TaLi2O3 in Fddd, orthorhombic, Li-site Cd (site 1 of 2), dopant: Cd, 12.5% by r2SCAN -> a 6.372 angstrom, unit cell dimension c 17.67 angstrom, mean dopant-site bond length (CN = 6) 2.250 angstrom, relative change in volume per atom 4.467 %
PtSn4S3Se7 in Cm, monoclinic, sheet, layer number N = 1 by rev-vdW-DF2 -> directional harmonic mean hole mass ⟨1/mh*⟩⁻¹ 0.514 m_0
Zn3PtRhIrY3 in P3, trigonal, Rh-site Co, on 1 of 6 sublattice sites by r2SCAN -> a 7.143 angstrom, unit cell dimension c 3.866 angstrom, mean dopant-site bond length (CN = 9) 2.638 angstrom, relative change in volume per atom -0.474 %
Sr4SnO6 in R-3c by MN15 -> median optical transition energy E_med 12.05 eV
Sr4Ag in I4/m, (001) surface, 4.0 Å film by r2SCAN+D3(BJ) -> γ_surf 0.5 J/m^2
Ti5Ta in P6/mmm, hexagonal by RPA@r2SCAN -> formation enthalpy 0.1 eV atom⁻¹
barium thioaluminate in I422, tetragonal by PBEsol -> lowest zone-centre optic mode frequency (negative when imaginary) 45.68 1/cm
W3Ta2Ti in P4/mmm, tetragonal, Ta-site Mo, on 1 of 8 sublattice sites by r2SCAN+SOC -> density of states within about 0.4 eV of the Fermi energy 0.966 states/eV per atom
NiSe4S2F2 in Cm, monoclinic by rev-vdW-DF2 (remark: doubtful) -> unit cell dimension c 4.077 angstrom
monoclinic niobium ditelluride, Nb-site Cd (site 2 of 2), on 1 of 9 sublattice sites by PBEsol -> density of states within about 0.4 eV of the Fermi energy 0.440 states/eV per atom
CsKPt2O4 in Pm, Sr substituting for Cs, 1 in 4 by BEEF-vdW -> density of states within about 0.4 eV of the Fermi energy 0.533 states/eV per atom
CaLa2CSn in P4/mmm, tetragonal, neutral N at an interstitial site, 30-atom supercell by HSE06 -> density of states within about 0.4 eV of the Fermi energy 0.241 states/eV per atom